Calculated properties

SrMg2P2 (I4/mmm) was studied in TM, where its mean electron effective mass equals 0.28 electron masses.